DFT-PBEsol predicts that hcp titanium has a mass density of 4.752 g/cc, an average nearest-neighbor distance of 2.840 Å, a lattice parameter along the a axis of 2.902 Å, a c lattice constant of 4.586 Å and a ⟨d⟩ from the Ti site to its 12 NNs of 2.871 Å. In the lab, it shows a density of 4.5 g/cm³ (α, hexagonal) and a = 2.95, c = 4.683 Å (α, hcp).

PET-OMAD-S (machine-learned potential) gives RuTaAl2 in I4/mmm an atomic volume of 15.1 Å³/atom.

PBE+D3(BJ) gives Al2AsSb in P-4m2 (+0.75% biaxial strain in the (001) plane) a hole effective mass (harmonic mean over directions) of 0.191 m_e, a strain-induced change in total energy of 0.808 meV per atom and a direction-averaged in-plane stress σ$_{ip}$ (positive for tension) of 0.677 GPa.

DFT-PBEsol gives MgGeN$_{2}$ (magnesium germanium nitride) in R-3m, #166 an electron effective mass m* of 0.39 m_e.

DFT (LDA) predicts that CaCN2 in R-3m (on the lattice of CdCN2) has a wavenumber of the lowest-lying optical phonon at the Brillouin zone centre (negative if imaginary) of 297.0 cm-1.

DFT-PBE gives TiNb2N3 in P-6m2 a wavenumber of the lowest-lying optical phonon at the Brillouin zone centre (negative if imaginary) of 162.1 cm-1.

DFT (LDA) predicts that InScN$_{2}$ in R-3m, #166 has an electron effective mass m* of 0.40 m_e.

DFT-PBE gives In$_{2}$AgNi$_{3}$ in P-6m2, #187 an average DOS within approximately ±0.2 eV of the Fermi level of 0.573 states/eV per atom.